Simulation summary

In$_2$AlAs$_3$ (indium aluminum arsenide) (Cc, no. 9)
functional: DFT-PBE
energy relative to the Imm2 ordering: -2.121 meV per atom

Mo-Ni-Sn compound MoNi$_2$Sn (Fm$\bar{3}$m, no. 225)
functional: MACE-MPA-0 (machine-learned potential)
elastic constant C$_{11}$: 185.2 GPa
elastic constant C$_{12}$: 214.0 GPa
elastic constant C$_{44}$: 75.67 GPa

CoNi$_3$Ge$_2$Si$_2$ (P4mm, no. 99)
functional: SevenNet-0 (machine-learned potential)
frequency of the lowest Γ-point optical mode (negative values denote imaginary frequencies): -35.12 cm-1

BaPbTi$_2$O$_6$ (barium lead titanium oxide) (Fm$\bar{3}$m, no. 225), under 8 GPa pressure
functional: DFT-PBEsol
volume per atom: 11.8 A^3/atom

HfTi$_3$Si$_8$ (hafnium titanium silicide) (C222, no. 21)
functional: SevenNet-l3i5 (machine-learned potential)
bulk elastic modulus: 153 GPa

ZrMo3Fe3Sn6 (Cmm2), on the lattice of ZrMo3Fe3Ge6
functional: AM05
net spin moment: 0.50 μ_B/atom

NbW3 (Cmmm), +3% biaxial strain in the (001) plane, other dimensions held
functional: DFT-PBEsol
density of electronic states g(E) within roughly 0.2 eV on either side of the Fermi level: 0.422 states/eV per atom
energy difference ΔE with respect to the unstrained lattice: 53.22 meV per atom
mean biaxial stress (tension positive): 16.80 GPa

Ge$_2$SSe, isolated sheet
functional: DFT (LDA)
IP: 4.52 eV

magnetite (iron(II,III) oxide), biaxial ε$_∥$ = -1.2%, (001) plane
functional: DFT-PBE
remark: not the ground state
degree of spin polarisation around E$_F$: -29.18 %
maximum local spin moment: 3.842 μB
mean biaxial stress (tension positive): -1.319 GPa
expt.: unstrained Fe3O4 (Fd-3m): ordered moment = 3.7 μB (powder, for Fe, 298 K, B (octahedral) site, room temperature uncertain)

Ti-Ga-Al compound Ti$_2$GaAl (Cmmm, no. 65)
functional: DFT-PBEsol
ΔH$_f$: -0.47 eV atom⁻¹

tellurium-I
functional: PET-OMat-S (machine-learned potential)
frequency of the lowest Γ-point optical mode (negative values denote imaginary frequencies): 78.83 cm-1

Li-Al compound LiAl$_3$ (I4/mmm, no. 139)
functional: MACE-MPA-0 (machine-learned potential)
elastic constant C$_{44}$: 23.61 GPa
Hill-averaged Poisson ratio: 0.310
longitudinal sound velocity v$_l$ (polycrystalline): 6.543 km s⁻¹
transverse sound velocity v$_t$ of the polycrystalline aggregate: 3.433 km s⁻¹
Debye temperature (elastic): 451.0 K